{"compound": "N_O near the a-HfO₂/a-In₃GaZn₂O₈ interface", "system": "mixed Ga/Hf/Zn coordination (1/1/1), 0.5 Å inside a-In₃GaZn₂O₈ from interface 1", "method": "DFT-HSE06", "remark": "one site in one model; the glass itself may hold the carrier; includes a wider rearrangement of the stack; this method missed its lab check; includes rebonding", "vertical level above valence band of amorphous In3GaZn2O8 (charge 0 to -1) [eV]": 2.88, "relaxation energy after the vertical transition (charge 0 to -1) [eV]": 1.01, "vertical level above valence band of amorphous In3GaZn2O8 (charge -1 to 0) [eV]": 0.39, "relaxation energy after the vertical transition (charge -1 to 0) [eV]": 1.47, "mass-weighted displacement ΔQ between the charge states (0/-1) [amu^½ Å]": 37.0}